Calculated properties

Formula & Space group & System & Functional & Result \\
\hline
ruthenium cobalt silicide RuCoSi$_{4}$ & R$\bar{3}$m & pressure: 5 GPa & PBEsol & calculated band-gap energy 0.00 eV \\
TlNiGaF6 & P312 & - & PBEsol & C44 14.32 GPa; maximum spin magnetic moment on a single atom 1.689 Bohr magnetons; ν$_{H}$ 0.338; polycrystalline longitudinal sound velocity 3.579 km/s; isotropic aggregate V$_{S}$ 1.770 km/s; Debye temperature derived from elastic moduli 235.4 K \\